| compound | symmetry | system | theory | remark | result | measured |
|---|---|---|---|---|---|---|
| gas-phase reaction ZnCl(OiPr) → ZnHCl + Me2CO | - | - | CCSD(T)//PBE0-D3(BJ) | not checked against measurements | reaction enthalpy change, ΔH_rxn (298 K) 82.5 kJ/mol | - |
| gaseous P(CF3)3⁺ | - | doublet, cation of: tris(trifluoromethyl)phosphine | ωB97X-D3(BJ) | - | central atom–ligand distance d(P–C) 1.923 angstrom; θ_C-P-C 110 degrees | - |
| bare Rh(111) surface | - | surface Rh atom (bonded to 9 Rh, and to O of the adsorbate; 0.1 Å above the adsorbate-free surface's top heavy atom) beside intact adsorbed H2O2, 1.01 nm⁻² coverage | r2SCAN+rVV10 | at best metastable, as a reacted form is lower | lower end of the Rh–Rh bond-length range 2.68 angstrom; longest Rh–Rh bond 2.70 angstrom; Rh(surface)-O(adsorbate) bond distance 2.19 angstrom | - |
| TiN(111), with a full layer of O in the places of the next N, and H on one O in three | - | C atom (in C6H19N2Si, which has no bond to the surface; bonded to 3 H and N; C-N 1.46 Å) of reacted SiMe2(NMe2)2 (turned into C6H19N2Si (with H from the slab, with no bond to the surface)), coverage 1.08 per nm² | PBEsol ΔSCF on r2SCAN+rVV10 geometries | its lab check passed, but had no case like this; an idealized termination; other products may be lower; the hole is probably overscreened in this small cell; a charge-transfer final state, so the main line may lie higher | C 1s core-level binding energy (CLBE, Fermi-level reference, aligned to one measured peak) 287.01 eV | - |
| reactant complex of the gas-phase reaction HfCpCl3 + SiH3OSiOSiH3 → Hf(SiCl(OSiH3)2)CpCl2 | - | singlet; second reactant: a molecular model of a twofold Si, which is a silylene; surface modeled: silica | r2SCAN-D4//ωB97X-D3(BJ) | not checked against measurements | ΔH(298 K) relative to separated reactants -48.0 kJ/mol | - |
| high-Σ asymmetric grain boundary in fcc Cu (Σ75, 52.2°, planes (3 -4 0)/(2 -11 10)) with interstitial S | - | site no. 2 of 62 in order of increasing energy from a machine-learning potential, 1.04 solutes per nm² | RPBE | not checked against measurements | binding energy relative to the solute's most stable bulk Cu site, negative when bound -0.93 eV | - |
| β-tantalum hemihydride | - | r2SCAN-relaxed structure, a < b < c | r2SCAN + spin-orbit coupling + Boltzmann transport with a constant mean free path | not checked against measurements | transverse ordinary magnetoresistance Δρ/ρ0 (three-axis mean, B × mean free path = 100 T·nm) 0.51 %; transverse ordinary magnetoresistance Δρ/ρ0 (three-axis mean, B × mean free path = 1000 T·nm) 18 %; longitudinal orbital MR (three-axis average, field × mean free path = 100 T nm) 0.18 %; longitudinal orbital MR (three-axis average, field × mean free path = 1000 T nm) 7.3 % | - |
| beta-gallium sesquioxide | - | Ga self-interstitial (Gaᵢ), total spin moment of 1 μB in the +2 charge state and 0 μB in the +1 charge state | HSE06 | one charge is never the lowest (negative U); such values missed their lab check | E_rel (q = +2, from the q = +1 geometry) 1.29 eV; Huang–Rhys factor on the q = +2 potential energy surface, starting from the q = +1 structure 35; effective mode energy in charge state +2, one-dimensional +2/+1 configuration coordinate 32 meV; effective mode energy in charge state +1, one-dimensional +2/+1 configuration coordinate 34 meV | - |
| wurtzite-type GaN with lanthanum substituted on 8.33% of the cation sites | - | (0001) film, biaxial strain ε = +3%, one Ga₄₄La₄N₄₈ quasirandom cell, no domain walls | r2SCAN | the same calculation in r2SCAN+rVV10 missed its lab check | out-of-plane d33,f of a substrate-clamped film 4.16 pm/V | - |
| gas-phase reaction TaF3 → TaF2 + F | - | - | r2SCAN+rVV10//PBE0-D3(BJ) | a ground state's spin is unsure | molar enthalpy of reaction at 298 K 622.9 kJ/mol | - |
| gaseous PdOBr | - | name: bromooxopalladium | ωB97M-V//ωB97X-D3(BJ) | - | lowest-energy spin multiplicity 4 | - |
| Pt(110)/wz-Al₀.₆₇Sc₀.₃₃N(0001)/Pt(110) heterostructure under short-circuit conditions | - | thickness 8 cation layers, zigzag-chain ordering of the minority cation, fcc-Pt strained to the film's in-plane lattice, single domain, abrupt interfaces, P pointing from the first layer to the last | r2SCAN+rVV10 | not checked against measurements; the electrode is strained by up to 6.5% | mean QTAIM charge of the cations in cation plane 7 2.23 e; mean QTAIM charge of the cations in cation plane 8 2.19 e | - |
| diamond cubic Si | Fd-3m | Pd on Si's site | DD-RSH-CAM | less sure for a partly filled d or f shell | (0/1−) acceptor level above the valence band 0.89 eV; (0/1−) acceptor level below the conduction band 0.20 eV | Si (Fd-3m): defect level above the valence band 0.34 eV (for Pd, acceptor, atomic configuration uncertain, Hall effect or DLTS), defect level below the conduction band 0.22 eV (single crystal, for Pd, acceptor, substitutional) |
| fluorinated (-111) surface of monoclinic HfO₂ with 18.3 F atoms per nm² | - | surface Hf atom (bonded to 4 F and 4 O; 2.3 Å below the adsorbate-free surface's top heavy atom) beside intact adsorbed MoO2Cl2, 0.76 nm⁻² coverage | HSE06 ΔSCF on r2SCAN+rVV10 geometries | its lab check passed, but had no case like this; the surface is metastable, as it has a lower form; its calibration, in a metal, may not carry over; a bond of the surface opens; less sure for a transition metal in a compound | Hf 4f7/2 XPS binding energy referred to the vacuum level of the surface before adsorption and calibrated to a single measured peak 25.03 eV | - |
| gaseous GaHFCl⁻ | - | doublet, anion of: chlorofluorohydridogallium | ωB97X-D3(BJ) | - | Hirshfeld spin population on the F atom 0.05; Hirshfeld spin population on the Cl atom 0.08 | - |
| CoCp2 adsorbed on α-cristobalite SiO2(101) with 4.9 single silanols per nm² | - | molecular adsorbate, areal density 0.61 nm⁻² | HSE06-D3//r2SCAN+rVV10 | the same calculation in r2SCAN+rVV10 missed its lab check | adsorption energy (negative if bound) -0.77 eV | - |